A neutral Cu vacancy in Cu6MgO8 in Fm-3m, no. 225 (30-atom cell, from the pure elements) was studied in DFT (r2SCAN), where its formation enthalpy equals 2.85 eV. Within N12, SnPt2Y2 in P4/mbm, no. 127 (remark: doubtful: it includes the strain energy of another functional's geometry) is found to have an enthalpy of formation of -1.10 eV atom⁻¹. SnZnY2(0 1 0) surface in P2_1/m, no. 11 (6.3 Å film) was studied in r2SCAN+D3(BJ)-ATM, where its E_vac − EF equals 3.46 eV. Within DFT-PBEsol, Pt3Fe3V2 in C222, no. 21 (remark: doubtful) is found to have a magnetic moment of 0.66 Bohr magnetons per atom. Hf5C4N(1 0 0) surface in C2/m, no. 12 (4.7 Å film) was studied in HISS (remark: doubtful: it includes the strain energy of another functional's geometry), where its surface formation energy equals 4.76 J m-2. The (11-20) surface of RuB in P-6m2 (8.5 Å film) was studied in hybrid DFT (HSE06), where its theoretical band gap equals 0.00 eV. AlZn4Au3Ca2 in C222, no. 21 was studied in DFT-PBEsol, where its a-axis lattice constant equals 5.765 Å, its b lattice parameter equals 5.783 Å and its unit-cell edge length c equals 11.47 Å. Within HISS, Al2NP(0 1 0) surface in Cm, no. 8 (3.5 Å film) is found to have a valence band maximum below the vacuum level of 6.82 eV.